According to r2SCAN+U+rVV10, wurtzite CoO in P63mc has a net magnetic moment μ of 0.00 μB/atom.

At the DFT-r2SCAN level, tetragonal Ga2GeP4Zn in #82 shows a net magnetic moment μ of 0.00 μB/atom.

According to DFT-HSE06, monoclinic BiNbO6Re in #7 has a net magnetic moment μ of 0.00 μB/atom.

According to DFT-r2SCAN, orthorhombic InNbO3 in #29 has a net magnetic moment μ of 0.00 μB/atom.